First-principles data

r2SCAN predicts that Y3Pt3InSb2 in Imm2, No. 44 has a magnetization M of 0.0 Bohr magnetons per atom.